cubic Ra2NiPaO6 [Fm-3m] by HSE → largest unsigned sphere-projected magnetic moment among nickel sites 1.44 μ_B
BaNi2Sn2O7 [I4/mmm] by HSE → largest unsigned sphere-projected magnetic moment among nickel sites 1.70 μ_B
Ba3MgSn2O9 [P-3m1] by HSE → largest unsigned sphere-projected magnetic moment among oxygen sites 0.33 μ_B
orthorhombic La3MoO7 [P212121] by HSE → largest unsigned sphere-projected magnetic moment among molybdenum sites 0.47 μ_B
monoclinic TlAgScCl6 [C2] by HSE → largest unsigned sphere-projected magnetic moment among silver sites 0.40 μ_B, largest unsigned sphere-projected magnetic moment among chlorine sites 0.13 μ_B
monoclinic C12H14CuO7P2 [C2/c] by HSE → largest unsigned sphere-projected magnetic moment among copper sites 0.80 μ_B
trigonal Ba3MnRu2O9 [P-3m1] by HSE → largest unsigned sphere-projected magnetic moment among manganese sites 4.14 μ_B, largest unsigned sphere-projected magnetic moment among ruthenium sites 1.47 μ_B, largest unsigned sphere-projected magnetic moment among oxygen sites 0.15 μ_B
tetragonal RbK2RuO4 [I-4] by HSE → largest unsigned sphere-projected magnetic moment among ruthenium sites 0.50 μ_B